{"compound": "SnGe₄Si₇", "space_group": "P3m1, No. 156", "system": "lead atom occupying a silicon lattice site (Pb_Si) (site 1 of 7), 1 out of 28", "method": "B1WC", "calculated largest gap near EF [eV]": 0.575, "calculated energy gap between occupied and unoccupied states [eV]": 0.575}